triclinic Li$_2$CoW$_2$O$_8$ [P$\bar{1}$] by r2SCAN -> magnetic moment per atom 0.00 μB per atom
orthorhombic La$_4$N$_2$S$_3$ [Pnnm] by r²SCAN+rVV10 -> atomic volume 23.3 A^3/atom